crystal & system & method & remark & result \\
\hline
bare TiN(100) & reaction RuCp2 → C10H9Ru* + H* (by C-H scission, on the surface's metal atoms; RuCp2 = bis(cyclopentadienyl)ruthenium) at a full inhibitor layer of bis(dimethylamino)dimethylsilane (bound by SiMe2(NMe2)2 → SiC4H12N* + C2H6N*; 1.1 per nm²), 1.78 nm² cell, gas at 10 Pa & transition-state theory on optB88-vdW//r2SCAN+rVV10 & not checked against measurements; with estimated vibrations & log10 of the reverse rate constant in s⁻¹ (250 °C) 3.4; log10 of the reaction probability per collision (250 °C) -14.2 \\
amorphous-phase InGaZnO₄ & O atom (bonded to 2 In and 1 Ga; 3.27 Å from the defect) at an O vacancy (charge 0; the missing O was bonded to 1 In, 1 Ga and 2 Zn; nearest metals Ga at 1.5 Å, Zn at 1.7 Å, In at 2.3 Å, Zn at 2.6 Å and Zn at 3.3 Å) & LAK on r2SCAN geometries & such values missed their lab check; a learned potential made the glass & quadrupole coupling C_Q of ¹⁷O 4.35 MHz \\
C-doped polar orthorhombic HfO₂ (Pca2₁) with C on 6.25% of cation sites & fully relaxed Hf₃₀C₂O₆₄ supercell, one special quasi-random structure & r2SCAN+rVV10 & not checked against measurements & Hill bulk modulus 211 GPa; Hill shear modulus 104 GPa \\
surface reaction Si₃H₈* + Cl* → SiH₃SiH₂SiH₂* + HCl* on the Si-terminated NiSi₂(111) surface & - & r2SCAN+rVV10//rev-vdW-DF2 & the same calculation in rev-vdW-DF2 missed its lab check & activation barrier from the separately adsorbed reactants 1.55 eV \\
vapor-phase conversion of Nb(CH₃O)₅ and Si₂H₆ into NbH(CH₃O)₄ and CH₃OSiH₂SiH₃ by exchange of ligands & - & ωB97M-V//ωB97X-D3(BJ) & - & Eckart tunneling factor at the highest transition state (100 °C) 1; Eckart tunneling factor at the highest transition state (200 °C) 1; Eckart tunneling factor at the highest transition state (300 °C) 1; Eckart tunneling factor at the highest transition state (400 °C) 1 \\
amorphous gallium zinc oxide with an atomic Ga:Zn ratio of 1:5 & Zn atom (bonded to 4 O at 1.95 to 2.18 Å), sample 2, generated by quenching, no defect introduced & r2SCAN with semicore states & such values missed their lab check; a learned potential made the glass & quadrupole coupling C_Q of ⁶⁷Zn 21.0 MHz \\
gaseous FeOBr & name: bromooxoiron & ωB97M-V//ωB97X-D3(BJ) & not checked against measurements & vertical electron affinity 2.73 eV; adiabatic electron affinity 2.80 eV; anion vertical detachment energy 2.91 eV \\
unsupported 4-cation-layer ZrO₂ (110) slab cleaved from the tetragonal P42/nmc phase & indexing cell 3.6 Å × 3.6 Å × 5.2 Å, H₂O uptake of 2 per 26 Å² per side & r2SCAN+rVV10 & not checked against measurements & mean bond length in cation layer 1 (counted from the surface, mean of both faces) 2.199 Å; mean bond length in cation layer 2 (counted from the surface, mean of both faces) 2.141 Å \\
Ta in place of one Mo atom 4.0 Å below the stepped Mo(321) surface & - & RPBE on rescaled rev-vdW-DF2 geometries & the same calculation in rev-vdW-DF2 missed its lab check on pure metals & substitution energy (Ta taken from solid Ta, Mo returned to solid Mo) -0.49 eV \\
dimerized Si(100) (2×1) with a monolayer of H, one on each dimer atom & C atom (in C3H7O; bonded to H, O and 2 C) of reacted acetone (turned into C3H7O (with H from the slab, on Si)), coverage 0.85 × 10¹⁴ cm⁻² & HSE06 ΔSCF on r2SCAN+rVV10 geometries & not checked against measurements; other products may be lower & core-level C 1s binding-energy shift (relative to C bonded to O and 2 C in gaseous acetone) -2.85 eV \\
wurtzite AlN with Be on 25% of the cation sites and Ti on 25% of the cation sites & stress-free, one quasi-random Al24Be12Ti12N48 cell, single domain & r2SCAN+rVV10 & not checked against measurements; linear only in small strains & elastic constant C11 321 GPa; elastic constant C12 144 GPa; elastic constant C13 126 GPa; elastic constant C33 211 GPa; elastic constant C44 114 GPa \\
reaction WCl5(g) + 9/2 SiH2I2(g) → WSi2(s) + 5/2 SiCl2(g) + 9 HI(g) & - & ωB97M-V with measured sublimation enthalpies and rev-vdW-DF2's formation energy of the solid & this method missed its lab check & reaction enthalpy at 298 K 3.81 eV \\